Simulation summary

Crystal & Symmetry & Functional & Remark & Energy of formation [eV/atom] \\
\hline
Y2ScInN & P4/mmm, tetragonal & RPA@r2SCAN & - & -1.1 \\
Zn3PbHg2S6 & P1, triclinic & HSE & - & -0.6 \\
V2RhPd & P4/mmm, tetragonal & PET-OMat-S (machine-learned potential) & - & -0.3 \\
Ag5Au7Sb4O16 & P2 & r²SCAN & doubtful & -0.6 \\
Rb2MgH4 & I4/mmm, tetragonal & GGA-PBEsol & - & -0.3 \\
NbAg4 & I4/m, tetragonal & TPSS & doubtful: it includes the strain energy of another functional's geometry & 0.3 \\
K3In2Br5 & I4/mmm, tetragonal & PET-OMat-S (machine-learned potential) & - & -1.4 \\
MgFeO2 & P4/mmm, tetragonal & RPA@r2SCAN & - & -2.2 \\